Computed values

compound & space group & functional & calculated G0W0+SOC direct band gap [eV] & calculated minimum direct gap minus fundamental gap from G0W0 with spin-orbit coupling [eV] \\
\hline
InAlN2 & Pna2_1, No. 33 & G₀W₀@r2SCAN (with r2SCAN's spin-orbit coupling added) & 3.07 & 0.00 \\
V2O5 (vanadium(V) oxide) & Pnma, No. 62 & G₀W₀@r2SCAN & 3.85 & 0.15 \\
Zr5Ti7O24 & Pc, No. 7 & G₀W₀@r2SCAN (with r2SCAN's spin-orbit coupling added) & 5.05 & 0.01 \\
Cd2ZnSe3 & Imm2, No. 44 & G₀W₀@r2SCAN (with r2SCAN's spin-orbit coupling added) & 1.81 & 0.00 \\